| compound | symmetry | system | functional | remark | result |
|---|---|---|---|---|---|
| monoclinic hafnium dioxide | - | S_O-In_Hf complex | PBE0 | In_Hf–S_O(+7) may not be converged; In_Hf–S_O(+5) can rearrange into a lower defect; In_Hf–S_O(+5) may not be converged; a level of In_Hf–S_O may be missing | transition level (7+/5+) above Ev 0.78 eV |
| Ir4Ge5 | P-4c2 | (104) surface, ending in 2 Ge over Ge, from the bulk band edges | DFT-r2SCAN | - | electron affinity (EA) 4.36 eV |
| weberite-type calcium pyroantimonate | - | Co_Sb, Wyckoff position 4d (0.25, 0.25, 0.75) | r2SCAN with HSE06 band edges | further charges may be stable | ZPL energy for hole capture by the -2 charge state 2.39 eV; lattice relaxation energy for hole capture by the -2 charge state 0.69 eV; average phonon energy for hole capture in charge state -2 72 meV; lower-bound Huang-Rhys factor for capture of a hole by the defect with charge -2 9.7; classical hole capture barrier (q = -2) 1.04 eV; emission peak energy for radiative hole capture in charge state -2 1.70 eV |
| spinel magnesium scandium selenide | No. 227 | Mg_Sc | r2SCAN with HSE06 band edges | further charges may be stable | number of unpaired electrons per defect of charge 0 1; number of unpaired electrons per defect of charge -1 0.00 |
| HfZrO4 | Pc | La on Zr's site next to interstitial H, an ordered alloy | DFT-HSE06 | the host may rearrange around La_Zr–H_i(+2) | total magnetic moment in charge state +2 2 μ_B |
| NdP5 | No. 11 | (110) surface, terminated by half a layer of P, with P and P beneath, from the bulk band edges | DFT-HSE06 | 4f levels left out | electron affinity (EA) 4.62 eV |
| MgO | Fm-3m | Sc on Mg's site next to interstitial H | DFT-r2SCAN | - | E_bind (Sc_Mg^+ + H_i^+ ⇌ (Sc_Mg–H_i)^2+, isolated defects minus complex) -0.36 eV; E_bind (Sc_Mg^+ + H_i^- ⇌ (Sc_Mg–H_i)^0, isolated defects minus complex) 1.39 eV |
| CaGe4O9 | No. 5 | (100) surface, O-terminated, with Ge (out of GeO), O (out of GeO) and O beneath, from the bulk band edges | DFT-HSE06 | - | IP 9.31 eV |
| clinopyroxene zinc metasilicate | No. 15 | Cr_Zn, 4e site (0, 0.77, 0.25) | DFT-HSE06 | - | double donor level (2+/+) above Ev 0.71 eV; double donor level (2+/+) below Ec 4.83 eV; donor level (+/0) above Ev 3.07 eV; donor level (+/0) below Ec 2.47 eV |
| Ni2LaAsN | No. 63 | V_As^0, arsenic chemical potential at its upper limit | DFT-r2SCAN | - | energy of formation 3.11 eV |
| WZnO3F2 | No. 63 | V_F | r2SCAN with HSE06 band edges | further charges may be stable | ZPL energy for hole capture by the 0 charge state 4.43 eV; lattice relaxation energy for hole capture by the 0 charge state 1.03 eV; average phonon energy for hole capture in charge state 0 88 meV; classical hole capture barrier (q = 0) 2.80 eV; emission peak energy for radiative hole capture in charge state 0 3.40 eV; PL band width W(300 K) for hole capture by the 0 state 0.73 eV |
| Hf | P6/mmm | (0001) surface, ending in half a plane of Hf over 2 Hf | DFT-r2SCAN | - | surface energy σ 2.24 J m⁻² |
| rocksalt lithium chloride | - | lithium vacancy diffusion, 1- charge state | RPA+ on HSE06's orbitals | - | barrier height for a single migration step of 3.61 Å (shortest jump length) 0.43 eV |
| InGa3N4 | P3m1 | Ga vacancy, site 1b at 1/3 2/3 0.26 | r2SCAN with HSE06 band edges | - | triple acceptor level (2−/3−) above Ev 1.83 eV; triple acceptor level (2−/3−) below Ec 0.02 eV |
| B19 PdTi | No. 51 | (001) surface, Ti-terminated, with Pd beneath | DFT-r2SCAN | - | local moment on the titanium atoms nearest the surface 0.60 μ_B |
| GaS | P-6m2 | interstitial H, in the growth that favours it most | r2SCAN+rVV10 with HSE06 band edges | - | formation energy (charge +1, Fermi level at VBM) 0.82 eV; formation energy (charge 0, Fermi level at VBM) 2.32 eV; formation energy (charge -1, Fermi level at VBM) 3.21 eV |